{"compound": "amorphous Be0.5Ta0.5O1.5N0.17 on GaN", "method": "dielectric-dependent PBE0", "remark": "a learned potential made the glass", "theoretical electronic band gap of the insulating layer [eV]": 5.302}
{"compound": "Mo3Si/Si (110) Schottky junction, with Bi segregated at the interface", "method": "r2SCAN with HSE06 band edges", "remark": "this method failed its lab check", "n-type Schottky barrier [eV]": 0.46, "p-type Schottky barrier [eV]": 0.66}
{"compound": "TiC/InGaAs2 (001) Schottky junction", "method": "r2SCAN with HSE06 band edges", "remark": "this method failed a lab check: a barrier's change between two contacts on one III–V crystal; this method failed a lab check: a barrier's change between two nitrides or other such compounds on Si or Ge", "n-type Schottky barrier [eV]": -0.01, "p-type Schottky barrier [eV]": 0.53}
{"compound": "Ti2Pd3/Si (111) Schottky junction", "method": "DFT-r2SCAN", "interface energy E_int [J m-2]": -0.29}
{"compound": "Pm-3m FeNi3(110) on R-3 CaMgC2O6(10-11)", "method": "r2SCAN+rVV10", "remark": "this method failed a lab check: work of separation", "work of separation W_sep [J m-2]": 0.77}
{"compound": "film of FePt (001) on HfSe2 (0001)", "method": "r2SCAN+rVV10", "remark": "this method failed a lab check: work of separation", "work of separation W_sep [J m-2]": 1.19}
{"compound": "Mo3Ge/N-terminated diamond (110) Schottky junction", "method": "DFT-r2SCAN", "interface energy E_int [J m-2]": 5.79}
{"compound": "PtSe2/Sb2Te3 bilayer", "method": "HSE06 with r2SCAN's spin-orbit shift", "theoretical band gap of Sb2Te3 [eV]": 0.718, "theoretical band gap of PtSe2 [eV]": 1.741}
{"compound": "4H-SiC–a-Y0.8Ta0.2O1.03N0.44 interface", "method": "DFT-r2SCAN", "remark": "a learned potential made the glass", "insulator density [g/cm^3]": 5.762, "relative permittivity of the insulating film at optical frequencies": 4.536}
{"compound": "YIr/diamond (100) Schottky junction", "method": "r2SCAN with HSE06 band edges", "remark": "this method failed its lab check", "n-type Schottky barrier [eV]": 4.66, "p-type Schottky barrier [eV]": 0.64}
{"compound": "Cr/diamond (100) Schottky junction", "method": "r2SCAN with HSE06 band edges", "remark": "this method failed its lab check", "n-type Schottky barrier [eV]": 3.99, "p-type Schottky barrier [eV]": 1.31}
{"compound": "SiGe–a-Al0.6Si0.4O1.7 interface", "method": "DFT-r2SCAN", "remark": "a learned potential made the glass; this method failed its lab check", "insulator density [g/cm^3]": 2.423, "relative permittivity of the insulating film at optical frequencies": 2.313}